At the PW91 level, LaY2ScO6 (R3) (remark: doubtful: it includes the strain energy of another functional's geometry) shows an energy of mixing ΔE_mix (reference states: Y₃ScO₆ and La₃ScO₆, both in space group R3) of -7.059 meV per atom.